Simulation summary

PBEsol run on wurtzite ZnO with 4.17% Li and 4.17% Al on the cation sublattice, zero stress, one Zn44Li2Al2O48 special quasirandom structure (SQS) (remark: not checked against measurements) finished: a-axis length = 3.218 Å, lattice constant c = 5.191 Å
HSE06 run on C (space group Fd-3m), B on C's site next to a vacancy of C, charge 0, spin 1/2, about Cs symmetry, nucleus: C with 4 C at 1.51 to 1.56 Å, 1.51 Å from the atom with the most spin, mean of 2 alike (remark: may be spin-contaminated) finished: smallest-magnitude principal value of the ¹³C hyperfine tensor = -12.2 MHz, intermediate-magnitude principal value of the ¹³C hyperfine tensor = -16.2 MHz, ¹³C hyperfine principal value Azz (largest in magnitude) = -17.1 MHz, core-polarization correction to the ¹³C Fermi-contact hyperfine coupling = 1.38 MHz
harmonic transition-state theory on RPBE//rev-vdW-DF2 run on reaction Ti(N(CH3)2)3(Cp)* → Ti(N(CH3)2)3* + (Cp)* on Si-terminated C54-TiSi2(111) (remark: a much lower path may exist; DFT didn't follow the whole path; the reactant is unbound in this method, so this means little) finished: log10 of the forward rate constant in s⁻¹ at 200 °C = 0.4, log10 of the forward rate constant in s⁻¹ at 300 °C = 2.7, log10 of the forward rate constant in s⁻¹ at 400 °C = 4.4
scalar-relativistic r2SCAN run on isolated neutral Al–Te atom pair, lowest-energy electronic solution found, interaction potential in units of the bare nucleus–nucleus Coulomb energy (remark: not checked against measurements) finished: Coulomb screening factor for atoms 0.2 Å apart = 0.242, Coulomb screening factor for atoms 0.25 Å apart = 0.187, Coulomb screening factor for atoms 0.3 Å apart = 0.149, Coulomb screening factor for atoms 0.35 Å apart = 0.121, Coulomb screening factor for atoms 0.4 Å apart = 0.0979, Coulomb screening factor for atoms 0.45 Å apart = 0.0797
r²SCAN run on a-InGaZnO (In:Ga:Zn = 5:1:3), O atom (bonded to 2 In and 1 Zn; 2.81 Å from the defect) at interstitial H (charge -1; as H on metal; nearest metals In at 2.0 Å, In at 2.0 Å, Zn at 2.4 Å, Zn at 2.8 Å and In at 3.6 Å) (remark: such values missed their lab check; a learned potential made the glass; usually not the lowest form at this charge) finished: ¹⁷O quadrupole coupling constant (C_Q) = 5.81 MHz, asymmetry parameter η of the electric field gradient tensor = 0.67
PBE0-D3(BJ)/SMD//B3LYP-D4 with 12 explicit outer waters run on F⁻ binding to [HfF(H2O)7]³⁺ in water to give [HfF2(H2O)6]²⁺ and H2O (remark: the same calculation in ωB97M-V/SMD missed its lab check; the method's mean absolute error on like measurements is 2.2 log units) finished: log10 of the association constant at 25 °C = 4.2
ωB97M(2)//PBE0-D3(BJ) run on gas-phase reaction Al(C2H5)2(CH3) → Al(C2H5)2 + CH3 (remark: not checked against measurements) finished: molar reaction enthalpy at 298 K = 350.4 kJ mol⁻¹
ωB97M-V//ωB97X-D3(BJ) run on unimolecular decomposition of gaseous Zr(NH2)⁺ to NH2⁺ and atomic zirconium (remark: not checked against measurements; an atom's spin-orbit lowering may be too small) finished: reaction energy for dissociation at 0 K = 9.00 eV